DFT (r2SCAN) run on KFeAgF6 in #5, (100) slab, 8.8 Å thin film finished: net spin moment = 0.4 μB per atom
hybrid DFT (HSE06) run on famatinite-type In0.25Ga0.75N, neutral F interstitial (F(i)), 32-atom simulation cell, with respect to the elemental phases (remark: doubtful: it includes the strain energy of another functional's geometry) finished: defect formation enthalpy ΔH_f = 1.7 eV